Computed values

At the r²SCAN level, the Ca-Au-Al compound CaAu₃Al₃ in P2₁/m shows a states at the Fermi level of 0.36 per eV per atom.
At the r²SCAN level, the Ni-Cu-Zn-Al compound NiCuZnAl in P4mm shows a plasma frequency of 7.55 eV, a rms Fermi velocity of 9.07 ×10⁵ m/s, a resistivity times mean free path of 7.96 ×10⁻¹⁶ Ω m², a lowest plasma frequency of 7.53 eV, a highest plasma frequency of 7.61 eV and a resistivity times mean free path along best axis of 7.84 ×10⁻¹⁶ Ω m².
At the r²SCAN level, the La-Rh-Sn compound La₃Rh₄Sn₂ in C2/m shows a reflectance (450 nm) of 51 %, a reflectance (550 nm) of 50 %, a reflectance (633 nm) of 49 % and a reflectance (650 nm) of 49 %.
According to r2SCAN+U, zinc nickel fluoride (ZnNiF₅) in P2₁/c has a bulk modulus of 70 GPa.
According to r²SCAN, the Ca-Pd-Cd compound Ca₂Pd₂Cd in Immm has a wavelength (dip in reflectance) of 620 nm and a reflectance (dip in reflectance) of 51 %.
According to r²SCAN, the Y-Pd-Ga compound Y₄Pd₃Ga₁₆ in P4/mmm has a bulk modulus of 91 GPa.
According to r²SCAN, YRhTeO₆ in P3̄1c has an electrons per atom (filled shells, Te 5p) of 1.2, a band centre from the valence band top (filled shells, Te 5p) of -6.72 eV, an electrons per atom (filled shells, O 2p) of 4.9 and a band centre from the valence band top (filled shells, O 2p) of -3.88 eV.
At the r2SCAN+U level, Mn₃OF₅ in P1 shows a largest spin moment within a sphere of 4.21 μB.